Relaxed structures from a DFT study of Sn on In's site next to Zn on Ga's site in InGaZnO4 (P2/m)

They can include metastable forms and reference structures, such as a clean host or a free molecule. Learned potentials proposed many of the starting structures, and made any amorphous part.

A periodic cell (Ga23In23O96SnZn25), relaxed in HSE06:
168
Lattice="-6.6269 -7.6318 8.5523 -6.6422 7.5823 -8.6074 -3.3892 -9.5682 -8.6349" pbc="T T T"
O -9.97 -1.947 -14.939
Ga -8.351 -2.915 -14.728
O -13.35 -5.81 -12.826
O -6.702 -5.773 -12.79
O -8.353 -2.917 -12.798
O -9.995 -0.061 -12.803
O -10.008 -5.781 -12.687
O -11.661 -2.916 -12.664
O -8.303 2.825 -12.664
In -11.679 -4.841 -11.678
In -8.357 -4.827 -11.685
In -10.006 -1.966 -11.671
In -6.687 -1.954 -11.664
In -8.335 0.902 -11.676
O -11.71 -6.782 -10.707
O -6.717 -3.876 -10.671
O -8.353 -1.011 -10.681
O -8.362 -6.733 -10.565
O -9.994 -3.886 -10.583
Zn -11.67 -6.749 -8.717
Zn -5.047 -6.717 -8.677
Zn -13.314 -3.89 -8.656
Zn -6.69 -3.861 -8.685
Zn -8.339 -1.01 -8.698
Ga -13.374 -9.622 -8.623
Ga -6.725 -9.591 -8.612
Ga -8.368 -6.741 -8.618
Ga -10.008 -3.888 -8.642
Ga -11.66 -1.019 -8.588
Ga -5.033 -1.005 -8.59
Ga -6.684 1.848 -8.585
O -13.395 -7.747 -8.48
O -10.027 -2.021 -8.46
O -6.76 -7.712 -8.425
O -8.4 -4.861 -8.411
O -11.582 -4.826 -8.355
O -6.715 3.733 -8.392
O -9.965 -7.666 -8.323
O -4.988 -4.782 -8.293
O -6.637 -1.923 -8.291
O -8.286 0.928 -8.286
O -11.612 -0.991 -6.564
O -13.374 -9.622 -6.491
O -6.742 -9.605 -6.469
O -15.025 -6.787 -6.504
O -8.385 -6.756 -6.457
O -9.951 -9.557 -6.364
O -11.594 -6.705 -6.359
O -13.249 -3.937 -6.42
O -10.043 -3.892 -6.44
O -3.397 -3.872 -6.438
O -5.059 -1.015 -6.429
O -6.709 1.836 -6.423
O -8.348 4.703 -6.433
O -4.968 -6.678 -6.339
O -6.613 -3.82 -6.332
O -8.267 -0.971 -6.313
O -9.916 1.895 -6.312
O -4.925 4.767 -6.299
Ga -9.985 -7.673 -6.155
Ga -11.643 -4.82 -6.164
Zn -11.667 -10.537 -6.08
Ga -8.338 -10.522 -6.134
Zn -13.315 -7.68 -6.093
Ga -3.356 -7.644 -6.128
Zn -8.335 -4.813 -6.083
Ga -4.997 -4.791 -6.142
Zn -9.998 -1.951 -6.107
Ga -6.654 -1.939 -6.142
Ga -8.311 0.91 -6.137
Zn -5.046 -10.516 -6.03
Zn -6.682 -7.672 -6.044
Zn -3.338 -1.925 -6.048
Zn -4.989 0.92 -6.044
Zn -6.648 3.773 -6.032
O -8.342 -10.52 -4.199
O -10 -7.671 -4.214
O -11.647 -4.798 -4.195
O -5.006 -4.796 -4.199
O -6.67 -1.941 -4.191
O -8.326 0.897 -4.18
O -9.99 -13.385 -4.111
O -11.64 -10.521 -4.103
O -13.287 -7.664 -4.112
O -6.656 -7.661 -4.064
O -8.315 -4.787 -4.092
O -13.206 -1.915 -4.106
O -10.044 -1.889 -4.072
O -3.309 -1.916 -4.05
O -11.603 0.809 -4.075
O -4.964 0.936 -4.052
In -11.666 -12.443 -3.107
In -8.35 -12.427 -3.092
In -9.996 -9.573 -3.082
In -11.648 -6.722 -3.1
In -8.332 -6.712 -3.082
In -5.009 -6.699 -3.071
In -13.298 -3.867 -3.092
In -9.979 -3.863 -3.098
In -6.659 -3.846 -3.094
In -3.345 -3.833 -3.071
Sn -11.639 -1.01 -3.074
In -8.309 -0.995 -3.084
In -4.989 -0.981 -3.06
In -9.96 1.864 -3.091
In -6.637 1.872 -3.059
In -6.677 -9.561 -2.994
In -1.673 -0.969 -3.036
In -3.321 1.887 -3.04
O -11.69 -14.369 -2.115
O -6.709 -11.515 -2.076
O -8.378 -8.611 -2.072
O -10.015 -5.761 -2.093
O -3.36 -5.741 -2.075
O -5.022 -2.898 -2.071
O -11.634 -2.834 -2.076
O -6.677 -0.048 -2.068
O -8.357 -14.371 -2.013
O -10.01 -11.49 -1.99
O -11.66 -8.619 -1.983
O -4.977 -8.578 -1.958
O -13.294 -5.761 -1.977
O -6.668 -5.729 -1.982
O -8.332 -2.886 -1.982
O -10.06 -0.101 -1.977
O -1.673 -2.871 -1.924
O -3.314 -0.019 -1.929
Ga -8.368 -14.353 -0.052
Zn -9.98 -5.758 -0.106
Zn -3.347 -5.73 -0.092
Zn -11.63 -2.907 -0.065
Zn -4.992 -2.877 -0.083
Zn -6.637 -0.03 -0.076
Ga -10.012 -11.493 -0.042
Zn -8.326 -8.604 -0.046
Ga -6.675 -5.736 -0.041
Ga -8.33 -2.893 -0.025
Ga -1.687 -2.873 0.021
Zn -0.011 -0.006 -0.01
O -8.415 -12.483 0.122
O -10.063 -9.617 0.14
O -6.616 -9.529 0.135
O -5.068 -6.685 0.149
O -9.967 -15.273 0.244
O -11.697 -6.75 0.171
O -6.718 -3.855 0.179
O -8.37 -1.011 0.153
O -1.72 -0.992 0.199
O -8.269 -6.636 0.261
O -9.923 -3.817 0.278
O -3.285 -3.796 0.319
O -11.577 -0.974 0.314
O -4.934 -0.945 0.303
O -8.344 -2.897 2.141
O -8.334 -8.521 2.197
O -6.694 -5.758 2.17
O -9.903 -5.703 2.26
O -4.917 -2.831 2.275
Zn -6.645 -9.544 2.427
Ga -8.295 -6.688 2.447
Zn -8.311 -12.423 2.502
Zn -4.992 -6.695 2.498
Ga -9.935 -3.83 2.456
Zn -6.637 -3.823 2.533
Ga -3.307 -3.806 2.472
O -8.28 -6.7 4.418
In -6.636 -5.726 5.514
O -6.573 -7.677 6.53

A periodic cell (Ga23In23O96SnZn25), relaxed in HSE06:
168
Lattice="-6.6269 -7.6318 8.5523 -6.6422 7.5823 -8.6074 -3.3892 -9.5682 -8.6349" pbc="T T T"
O -9.97 -1.948 -14.943
Ga -8.351 -2.915 -14.732
O -13.349 -5.811 -12.83
O -6.702 -5.774 -12.793
O -8.353 -2.917 -12.801
O -9.995 -0.062 -12.806
O -10.007 -5.782 -12.691
O -11.661 -2.917 -12.668
O -8.303 2.824 -12.667
In -11.679 -4.842 -11.681
In -8.356 -4.828 -11.689
In -10.005 -1.967 -11.674
In -6.686 -1.955 -11.667
In -8.335 0.902 -11.679
O -11.71 -6.783 -10.71
O -6.717 -3.877 -10.674
O -8.352 -1.012 -10.685
O -8.361 -6.734 -10.568
O -9.994 -3.887 -10.587
Zn -11.67 -6.75 -8.72
Zn -5.047 -6.718 -8.681
Zn -13.314 -3.891 -8.659
Zn -6.689 -3.862 -8.689
Zn -8.339 -1.011 -8.701
Ga -13.374 -9.623 -8.626
Ga -6.725 -9.592 -8.616
Ga -8.368 -6.742 -8.622
Ga -10.007 -3.889 -8.645
Ga -11.659 -1.02 -8.591
Ga -5.033 -1.006 -8.594
Ga -6.683 1.847 -8.589
O -13.395 -7.748 -8.484
O -10.026 -2.021 -8.463
O -6.759 -7.712 -8.428
O -8.4 -4.862 -8.415
O -11.582 -4.827 -8.359
O -6.714 3.733 -8.395
O -9.965 -7.667 -8.326
O -4.987 -4.783 -8.296
O -6.636 -1.924 -8.295
O -8.286 0.927 -8.289
O -11.611 -0.992 -6.568
O -13.374 -9.623 -6.494
O -6.742 -9.606 -6.473
O -15.024 -6.788 -6.508
O -8.384 -6.757 -6.461
O -9.951 -9.558 -6.367
O -11.593 -6.706 -6.363
O -13.249 -3.938 -6.423
O -10.042 -3.893 -6.443
O -3.396 -3.873 -6.442
O -5.059 -1.016 -6.432
O -6.709 1.835 -6.426
O -8.348 4.703 -6.436
O -4.968 -6.679 -6.343
O -6.613 -3.821 -6.336
O -8.267 -0.972 -6.316
O -9.916 1.894 -6.315
O -4.924 4.766 -6.303
Ga -9.985 -7.674 -6.159
Ga -11.643 -4.821 -6.167
Zn -11.667 -10.538 -6.083
Ga -8.338 -10.523 -6.138
Zn -13.314 -7.681 -6.096
Ga -3.355 -7.645 -6.131
Zn -8.335 -4.814 -6.086
Ga -4.997 -4.792 -6.146
Zn -9.997 -1.952 -6.111
Ga -6.653 -1.94 -6.145
Zn -3.337 -1.926 -6.051
Ga -8.311 0.909 -6.141
Zn -5.046 -10.517 -6.034
Zn -6.682 -7.673 -6.047
Zn -4.989 0.919 -6.047
Zn -6.648 3.772 -6.036
O -8.342 -10.521 -4.202
O -9.999 -7.672 -4.218
O -11.647 -4.799 -4.198
O -5.006 -4.797 -4.203
O -6.67 -1.942 -4.194
O -8.326 0.896 -4.183
O -9.989 -13.386 -4.115
O -11.639 -10.522 -4.106
O -13.286 -7.665 -4.116
O -6.656 -7.662 -4.068
O -8.314 -4.788 -4.095
O -13.206 -1.916 -4.109
O -10.044 -1.89 -4.075
O -3.309 -1.917 -4.054
O -11.602 0.808 -4.078
O -4.963 0.935 -4.055
In -11.665 -12.443 -3.111
In -8.349 -12.428 -3.096
In -9.996 -9.574 -3.085
In -11.647 -6.723 -3.103
In -8.332 -6.713 -3.086
In -5.009 -6.7 -3.075
In -13.297 -3.867 -3.095
In -9.979 -3.863 -3.101
In -6.659 -3.847 -3.098
In -3.344 -3.834 -3.074
Sn -11.639 -1.011 -3.077
In -8.308 -0.996 -3.087
In -4.989 -0.982 -3.063
In -9.96 1.863 -3.094
In -6.637 1.872 -3.062
In -6.676 -9.562 -2.998
In -1.673 -0.97 -3.039
In -3.321 1.886 -3.043
O -11.69 -14.37 -2.119
O -6.708 -11.515 -2.079
O -8.377 -8.612 -2.076
O -10.015 -5.761 -2.097
O -3.359 -5.742 -2.078
O -5.021 -2.899 -2.075
O -11.634 -2.835 -2.079
O -6.676 -0.048 -2.072
O -8.357 -14.372 -2.016
O -10.01 -11.491 -1.994
O -11.659 -8.62 -1.986
O -4.977 -8.579 -1.961
O -13.293 -5.762 -1.98
O -6.668 -5.73 -1.985
O -8.332 -2.887 -1.985
O -10.059 -0.102 -1.98
O -1.673 -2.872 -1.928
O -3.313 -0.02 -1.932
Ga -8.368 -14.354 -0.056
Zn -9.98 -5.758 -0.109
Zn -3.347 -5.731 -0.095
Zn -11.63 -2.908 -0.068
Zn -4.991 -2.878 -0.086
Zn -6.636 -0.031 -0.08
Ga -10.011 -11.494 -0.046
Zn -8.325 -8.604 -0.05
Ga -6.675 -5.737 -0.045
Ga -8.33 -2.894 -0.029
Ga -1.686 -2.874 0.017
Zn -0.01 -0.007 -0.013
O -8.415 -12.484 0.118
O -10.063 -9.618 0.136
O -6.616 -9.53 0.132
O -5.067 -6.685 0.145
O -8.37 -1.012 0.149
O -9.967 -15.274 0.241
O -11.697 -6.751 0.167
O -6.717 -3.856 0.176
O -1.72 -0.993 0.195
O -8.268 -6.637 0.257
O -9.923 -3.818 0.275
O -3.284 -3.797 0.316
O -11.576 -0.975 0.31
O -4.934 -0.946 0.299
O -8.344 -2.898 2.137
O -8.333 -8.522 2.194
O -6.693 -5.759 2.167
O -9.903 -5.704 2.257
O -4.917 -2.832 2.272
Zn -6.644 -9.545 2.424
Ga -8.294 -6.689 2.443
Zn -8.311 -12.424 2.499
Zn -4.991 -6.695 2.495
Ga -9.934 -3.831 2.453
Zn -6.637 -3.824 2.53
Ga -3.306 -3.807 2.469
O -8.28 -6.701 4.414
In -6.636 -5.727 5.51
O -6.572 -7.678 6.527
